formula  space group  functional  cohesive energy from auxiliary-field quantum Monte Carlo [eV per atom]  correlation fraction of the cohesive energy (E_coh^corr/E_coh) [%]
AgGeBr3  P1  AFQMC on cohesion (with the RPA's size correction)  2.76  47